Computed values

InAl3N3P (space group No. 6) was studied in r2SCAN meta-GGA, where its lowest optical phonon at the zone centre (negative if imaginary) equals 111.3 cm⁻¹.